DFT results

- Rb3OBr (space group Pnma): r2SCAN+rVV10 nearest neighbours (Rb–O) 2.58 Å, nearest neighbours (Rb–Br) 3.44 Å
- RhYGe (space group P6̄2m): r²SCAN nearest neighbours (Rh–Ge) 2.58 Å, nearest neighbours (Y–Ge) 2.89 Å
- Y4AlTe (space group Pnma): r²SCAN nearest neighbours (Y–Al) 3.02 Å, nearest neighbours (Y–Te) 3.11 Å
- Zn₁₅Ru₂Ca₂ (space group R3̄m): r²SCAN nearest neighbours (Ru–Ru) 2.47 Å, nearest neighbours (Zn–Zn) 2.52 Å, nearest neighbours (Ca–Ru) 3.12 Å
- RhRu₂ZrB (space group P4/mmm): r²SCAN nearest neighbours (Rh–B) 2.03 Å, nearest neighbours (Ru–B) 2.06 Å, nearest neighbours (Zr–Ru) 2.89 Å
- ZnAgMgLa (space group F4̄3m): r²SCAN nearest neighbours (La–Ag) 3.09 Å, nearest neighbours (La–Zn) 3.09 Å, nearest neighbours (Mg–Ag) 3.09 Å
- TaMnRuGa (space group F-43m): r²SCAN nearest neighbours (Mn–Ga) 2.67 Å, nearest neighbours (Ta–Mn) 2.67 Å, nearest neighbours (Ta–Ru) 2.67 Å
- C₁₁H₁₂O₅N₂ (space group P1): r2SCAN+rVV10 nearest neighbours (H–N) 1.02 Å, nearest neighbours (C–H) 1.08 Å, nearest neighbours (C–O) 1.21 Å, nearest neighbours (O–N) 1.22 Å, nearest neighbours (C–C) 1.38 Å